ionizing collision of an electron with a free AuCl3 molecule producing AuCl2 + Cl⁺ + 2e by CCSD(T)//ωB97X-D3(BJ) (remark: not checked against measurements) -> minimum energy thermochemically required for the reaction at 0 K 14.21 eV